Calculated properties

Task: estimate the r2SCAN+rVV10 result for KMnPSe5 in C2/m.
Answer: energy above the ground-state hull 33 meV atom⁻¹, cohesion energy 3.30 eV per atom and density 4.03 g/cc

Task: estimate the r²SCAN result for rhombohedral Ag2Zr3OF12 in No. 166.
Answer: Ag 4d PDOS per atom integrated over occupied states 10, Ag 4d-band center vs. VBM (occupied states) -0.68 eV, Zr 4d PDOS per atom integrated over occupied states 1.5, Zr 4d-band center vs. VBM (occupied states) -5.19 eV, O 2p PDOS per atom integrated over occupied states 4.9 and O 2p-band center vs. VBM (occupied states) -3.04 eV

Q: What does r²SCAN give for rhombohedral Hf3TaAl8 in No. 160?
A: The mean imaginary part of the interband dielectric function from 800 to 2500 nm is 35.

Q: What does r²SCAN give for hexagonal La3CuAl3Ge2 in No. 189?
A: The shear modulus is 27.4 GPa, the Young's modulus is 73.0 GPa, the Poisson's ratio is 0.33, the density is 5.75 g/cc, the B is 70.0 GPa and the universal anisotropy index A^U is 6.9.